Calculated properties

At the DFT-HSE06 level, a neutral Al vacancy (site 5 of 5) in Pt2Cu4Al9 (R3) (30-atom cell) shows an electronic density of states near the Fermi level (within about 0.4 eV) of 0.164 states/eV per atom. At the DFT (LDA) level, orthorhombic PbSiC2 (Amm2) shows an electronic density of states near the Fermi level (within about 0.4 eV) of 0.236 states/eV per atom. According to DFT-PBEsol, hafnium incorporated on the zirconium sublattice (Hf_Zr) in rhombohedral Zr2Ti3Ir (R-3m) (1 out of 8) has an electronic density of states near the Fermi level (within about 0.4 eV) of 1.130 states/eV per atom. According to r2SCAN+rVV10, tin incorporated on the cobalt sublattice (Sn_Co) in L21 Co2FeAl (1 out of 16) has an electronic density of states near the Fermi level (within about 0.4 eV) of 0.329 states/eV per atom, a spin polarization near E_F of 3.71 %, a net spin magnetic moment per cell of 41.62 μ_B and a largest on-site spin moment of 3.030 μ_B. At the vdW-DF3-opt2 level, rhombohedral ordered Hf0.75Ti0.25Te2 (R-3m) shows an electronic density of states near the Fermi level (within about 0.4 eV) of 0.346 states/eV per atom. At the DFT-r2SCAN level, Hf2PdNi3Al2 (P-4m2) shows an electronic density of states near the Fermi level (within about 0.4 eV) of 0.607 states/eV per atom. According to DFT (LDA), trigonal Sc2ZrN3 (P-3m1) has an electronic density of states near the Fermi level (within about 0.4 eV) of 0.179 states/eV per atom. According to DFT-r2SCAN, a neutral nitrogen interstitial (N_i) in tetragonal Ir3Ni4 (I4/mmm) (35-atom supercell) has an electronic density of states near the Fermi level (within about 0.4 eV) of 1.283 states/eV per atom. At the DFT-PBEsol level, gold incorporated on the rhodium sublattice (Au_Rh) (site 1 of 2) in orthorhombic Ca2Rh4NiB4 (Fmmm) (1 out of 12) shows an electronic density of states near the Fermi level (within about 0.4 eV) of 0.219 states/eV per atom. At the r2SCAN+SOC level, a neutral Au-on-La antisite in La2Pd3AuSb4 (P-4m2) (30-atom cell) shows an electronic density of states near the Fermi level (within about 0.4 eV) of 0.365 states/eV per atom. At the DFT-PBEsol level, tin incorporated on the antimony sublattice (Sn_Sb) (site 1 of 2) in tetragonal Ca8BiSb5 (I-4) (1 out of 10) shows an electronic density of states near the Fermi level (within about 0.4 eV) of 0.537 states/eV per atom. At the DFT-r2SCAN level, a neutral vacant ruthenium site (Va_Ru) in tetragonal LaRu2In2B (P4/mmm) (24-atom supercell) shows an electronic density of states near the Fermi level (within about 0.4 eV) of 0.466 states/eV per atom.